Simulation summary

Mg₂ZrNi (#99) / r²SCAN / plasma frequency: 4.75 eV / rms Fermi velocity: 5.02 ×10⁵ m/s / resistivity times mean free path: 11.8 ×10⁻¹⁶ Ω m² / lowest plasma frequency: 4.11 eV / highest plasma frequency: 5.04 eV / resistivity times mean free path along best axis: 10.9 ×10⁻¹⁶ Ω m²
Ce₄O₄Se₃ (#38) / r²SCAN / mean Bader basin volume (Ce): 19.0 Å³ / mean Bader basin volume (O): 14.1 Å³ / mean Bader basin volume (Se): 30.5 Å³
CoPuF6 (R-3) / r2SCAN+U / mean Bader charge (Co): 1.60 e / mean Bader charge (Pu): 2.79 e / mean Bader charge (F): -0.73 e
Ca₃YMg₄ (#123) / r²SCAN / interband ε2 (0.5 eV): 58 / interband ε2 (0.75 eV): 24 / interband ε2 (1 eV): 15 / interband ε2 (1.25 eV): 13 / interband ε2 (1.5 eV): 11 / interband ε2 (2 eV): 9.5
KLiTlI₃ (#11) / r2SCAN+rVV10 / quadrupole coupling size (Li): 0.037 MHz / highest NQR line (Li): 0.020 MHz / field gradient Vzz (Tl): 1.95 ×10²¹ V/m² / field gradient's asymmetry (Tl): 0.67
Cs₂MnRhS₄ (#15) / r2SCAN+rVV10 / volume: 27.8 Å³ per atom
C₁₆H₈Br₂O₄ (#15) / r2SCAN+rVV10 / distance to the next valence band: 0.00 eV
Sr3MgZn8 (R3m) / r²SCAN / absorption of a small sphere in water (400 to 700 nm): 15 μm²/μm³ / absorption of a small sphere in water (700 to 1350 nm): 3.3 μm²/μm³
FeP₂O₇ (#2) / r2SCAN+U / mean Bader basin volume (Fe): 7.6 Å³ / mean Bader basin volume (P): 2.8 Å³ / mean Bader basin volume (O): 15.4 Å³
Ca3YNi8 (R3m) / r²SCAN / mean Bader charge (Ca): 1.24 e / mean Bader charge (Y): 1.53 e / mean Bader charge (Ni): -0.66 e
TiMoGa₆ (#123) / r²SCAN / electrons per atom (filled shells, Ga 4p): 2.1 / band centre from the Fermi level (filled shells, Ga 4p): -4.64 eV
CrPt₃Cu₂ (#65) / r²SCAN / electrons per atom (filled shells, Cr 3d): 4.9 / band centre from the Fermi level (filled shells, Cr 3d): -2.24 eV / electrons per atom (filled shells, Pt 5d): 9.1 / band centre from the Fermi level (filled shells, Pt 5d): -3.47 eV / electrons per atom (filled shells, Cu 3d): 9.7 / band centre from the Fermi level (filled shells, Cu 3d): -2.45 eV
Y₂VRu₃ (#65), Mössbauer hyperfine parameters of 99Ru / r²SCAN / mean isomer shift against Ru metal: -0.10 mm/s
C₈H₄N₄S₂ (#14) / r2SCAN+rVV10 shifted to the HSE06 gap / calculated onset above band gap: 0.23 eV / onset of direct absorption at 10 per μm: 3.23 eV / direct absorption at 589 nm: 0.00 per μm / efficiency of an ideal solar cell 0.5 μm thick by direct absorption: 5.6 %
HfCoCuIn (#216) / r²SCAN / volume: 15.8 Å³ per atom
Zr₃Mn₂Al (#123) / r²SCAN / net moment: 0.00 μB per atom